| Crystal | Symmetry | Case | Theory | Remark | Electron effective mass [m_0] | lab value |
|---|---|---|---|---|---|---|
| PbGeO2 | Pnma | on the lattice of CdGeO2 | GLLB-SC | - | 0.40 | - |
| Li₃Bi | P6₃/mmc, No. 194 | -0.8% uniaxial strain along [0001] | PBE | - | 0.28 | - |
| orthorhombic tridymite (SiO₂) | C222₁, No. 20 | -1% uniaxial strain along [100] | PBE | - | 0.55 | SiO2 (amorphous): electron mass = 0.5 m_e (film, tunnelling effective mass, thermally grown thin oxide, Fowler-Nordheim tunnelling) |
| CrAsO₄ | Cmcm, No. 63 | - | PBE | not the ground state | 0.75 | - |
| Ba₄PbHf₅O₁₅ | P4/mmm, No. 123 | on the lattice of Ba4PbTi5O15 | mBJ | - | 0.95 | - |
| WMoTeSe₃ | P1, No. 1 | -1% uniaxial strain along [001] | GLLB-SC | doubtful | 0.57 | - |
| Mg3Zn5S8 | Pm | - | PBE | - | 0.21 | - |
| Sc2Ga2AlN5 | C2/m | on the lattice of Sc2In2AlN5 | mBJ | - | 0.68 | - |
| Si₂GeN₄ | P2₁/m, No. 11 | -2% uniaxial strain along [100] | GFN1-xTB (tight binding) | - | 0.95 | - |
| SiGe₅N₈ | I4̄, No. 82 | -1% biaxial strain in the (001) plane | r2SCAN | - | 0.25 | - |
| CaTiO₂S | P4/mmm, No. 123 | - | PBE | - | 0.45 | - |
| CaSe | Fm-3m | on the lattice of PbSe | rev-vdW-DF2 | - | 0.44 | - |
| Rb2Ni3S4 | Fmmm | -2.25% uniaxial strain along [010] | LAK | - | 1.05 | - |
| Mg₂GeSnO₆ | Cc, No. 9 | +0.5% biaxial strain in the (100) plane | r2SCAN+D3(BJ) | - | 0.39 | - |
| LaY₃O₆ | Cm, No. 8 | +1.6% uniaxial strain along [001] | PBEsol | doubtful | 1.42 | - |
| ScAlIn₂O₆ | R3, No. 146 | -4.5% uniaxial strain along [0001], other dimensions held | PBE | - | 0.33 | - |
| CsRbClI | P4mm, No. 99 | -3.6% biaxial strain in the (001) plane, other dimensions held | optB88-vdW | - | 0.37 | - |
| HfGeSi2O8 | Imm2 | - | GLLB-SC | - | 0.42 | - |
| rocksalt LiI | - | - | LDA | - | 0.56 | - |
| K₂TaSbO₆ | P4/mmm, No. 123 | - | rSCAN | - | 0.25 | - |
| ScGa2Al2N5 | R3m | - | PBE | - | 0.23 | - |
| WSe₂ | P6₃/mmc, No. 194 | on the lattice of WS2 | optB88-vdW | - | 0.37 | - |
| ZrPtS₂Se₂ | - | two-dimensional (2D) nanosheet, +1.5% uniaxial strain in its plane, at right angles to a shortest lattice vector | GFN1-xTB (tight binding) | doubtful | 0.68 | - |
| MgZn₂S₃ | P3m1, No. 156 | - | mBJ | - | 0.30 | - |